Computed values

| compound | symmetry | case | theory | n(1550 nm) with SOC (for ħω < direct E_g) | birefringence at 1550 nm (if below the direct band gap, with SOC) |
|---|---|---|---|---|---|
| AgReO4 | No. 88 | gap: HSE06, wavelength: 1550, thickness: 500 | r²SCAN with spin-orbit coupling, by independent particles and with the shift to HSE06's gap, at 1550 nm | 2.18 | 0.035 |